Compound & Case & Theory & Remark & Result \\
\hline
Si–C scission (cluster: SiF$_{3}$-CH$_{3}$, model for: low-k OSG, etchant: aq. OH⁻) & 1 further explicit water, etchant at 1 mol/L, associative path & r²SCAN-D4/SMD//B3LYP-D4 & this method missed its lab check; the change with temperature is unreliable; with so few waters the separated reactants lie too high, so the etchant seems too reactive & log10 k (Eyring, per bond, k in s⁻¹, 80 °C, 1 M etchant) -6.6 \\
amorphous SiO$_{2}$ surface bearing 4.1 OH groups per nm² & reaction [C2H3O2]* + Hf(OiPr)4 → OiPr* + [C2H3O2]Hf(OiPr)3 (Hf(OiPr)4 = tetraisopropoxohafnium) at a full inhibitor layer of acetic acid (bound by AcOH + OH* → C2H3O2* + H2O; 3.4 per nm²), less one molecule per cell,, surface cell area 1.45 nm² & r²SCAN+rVV10 & an unconfirmed saddle; one patch of a glass that a learned potential made; the slab has a lower form & shorter reacting Hf–O bond distance at the saddle point 2.36 angstrom; d$_{long}$(Hf-O) of the reacting pairs at the TS 3.53 angstrom; shorter reacting O–Si bond distance at the saddle point 1.67 angstrom; d$_{long}$(O-Si) of the reacting pairs at the TS 2.33 angstrom \\